DFT results

binary-encounter-Bethe (BEB) theory on Hartree-Fock orbitals with an ωB97M-V threshold predicts that gaseous HfCp2(OMe) (name: bis(cyclopentadienyl)(methoxo)hafnium) (remark: not checked against measurements; Hartree-Fock's electronic state may differ from DFT's) has an electron-impact ionization rate coefficient (Maxwellian electrons, kT = 2 eV) of 2.6e-15 m³/s, an electron-impact ionization rate coefficient (Maxwellian electrons, kT = 3 eV) of 1.2e-14 m³/s, an electron-impact ionization rate coefficient (Maxwellian electrons, kT = 5 eV) of 5.5e-14 m³/s and an electron-impact ionization rate coefficient (Maxwellian electrons, kT = 10 eV) of 2.3e-13 m³/s.
DFT (r2SCAN) predicts that a Si dangling bond (back-bonded to one Ge, one O and one Si) with added H near the interface between HfO2/SiO2 and Si0.5Ge0.5(001) strained to the Si lattice (0.6 Å deep in Si0.5Ge0.5, from interface 1 at its top (001) face bordering SiO2) (remark: one site in one model; a lower structure may be missing; the same calculation in HSE06 missed its lab check) has a binding energy (positive if bound) relative to interstitial H 6.7 Å into the Si0.5Ge0.5 (Fermi level at mid-gap of Si0.5Ge0.5) of 2.55 eV and a binding energy (positive if bound) relative to interstitial H 6.7 Å into the Si0.5Ge0.5 (Fermi level at the CBM of Si0.5Ge0.5) of 2.34 eV.